crystal	symmetry	case	theory	average bond length from W to its 12 closest atoms [Å]	average bond length from V to its 12 closest atoms [Å]
Ir$_4$WV	P2/c	2 + 2 superlattice	r2SCAN meta-GGA	2.721	2.706